Computed values

Compound & Space group & Theory & Remark & Energy relative to the C2 ordering [meV atom⁻¹] \\
\hline
In$_{2}$Ga$_{2}$AlSb$_{5}$ & F222 & r2SCAN & - & -1.963 \\
Li$_{2}$TaNbO$_{6}$ & C2/c & r2SCAN & doubtful: it includes the strain energy of another functional's geometry & 0.310 \\